DFT results

At the r2SCAN level, La$_{3}$PdIn$_{12}$ (P4/mmm) shows an orbital-resolved DOS at E$_{F}$ for La 5d (eV⁻¹ per La atom) of 0.57, an orbital-resolved DOS at E$_{F}$ for La 4f (eV⁻¹ per La atom) of 0.13, an orbital-resolved DOS at E$_{F}$ for Pd 4d (eV⁻¹ per Pd atom) of 0.32, an orbital-resolved DOS at E$_{F}$ for In 5s (eV⁻¹ per In atom) of 0.089 and an orbital-resolved DOS at E$_{F}$ for In 5p (eV⁻¹ per In atom) of 0.31.
At the r²SCAN+rVV10 level, C$_{11}$H$_{13}$N$_{2}$O$_{2}$PS (P$\bar{1}$) shows a phosphorus electric field gradient (V$_{zz}$) of -5.93 ×10²¹ V/m², an EFG asymmetry parameter η at the P site of 0.40, a sulfur electric field gradient (V$_{zz}$) of 17.1 ×10²¹ V/m², an EFG asymmetry parameter η at the S site of 0.29, a magnitude of the S quadrupole coupling constant of 28.6 MHz and a highest S NQR frequency of 14.5 MHz.